BaWSe3 (Pm-3m); r2SCAN; bulk modulus K: 84 GPa
Sb4O2S2TeSe (P-1), P-1 order with 100% unlike pairs; HSE06+D3 (remark: doubtful: the cells may differ in a second way, such as a distortion that only some of them made, so their differences needn't come from the stated change); relative energy vs. Cm ordering: 1.543 meV per atom